tetragonal HfZrN<sub>2</sub>O [I4mm] by r²SCAN+rVV10 (remark: doubtful: it includes the strain energy of another functional's geometry) => Zr<sub>2</sub>N<sub>2</sub>O–Hf<sub>2</sub>N<sub>2</sub>O mixing energy (I4/mmm endmembers as reference) 1.479 meV/atom